| formula | system | functional | remark | result |
|---|---|---|---|---|
| the reaction CHCHCCHCHO* + O* → CCHCCHCHO* + OH* on Ru(0001) | - | harmonic transition-state theory on RPBE//rev-vdW-DF2 | - | log10 of the forward rate constant in s⁻¹ at 200 °C, per site at unit coverages -1.6; log10 of the forward rate constant in s⁻¹ at 300 °C, per site at unit coverages 1.1; log10 of the forward rate constant in s⁻¹ at 400 °C, per site at unit coverages 3.0; log10 k$_b$ (s⁻¹ per site, unit coverages) at 300 °C 4.8 |
| MoO$_2$–acac bond cleavage in MoO$_2$(acac)*, leaving MoO$_2$* and acac*, on Mo(110) | acac: acetylacetonate | harmonic transition-state theory on optB88-vdW//rev-vdW-DF2 | the same calculation in rev-vdW-DF2 missed its lab check on barriers; the barrier may be too low, as DFT didn't follow the whole path; an earlier saddle may be higher | log10 k$_{fwd}$ (s⁻¹) at 200 °C 7.4; log10 k$_{fwd}$ (s⁻¹) at 300 °C 8.6; log10 k$_{fwd}$ (s⁻¹) at 400 °C 9.5; log10 k$_b$ (s⁻¹ per site, unit coverages) at 300 °C 3.9 |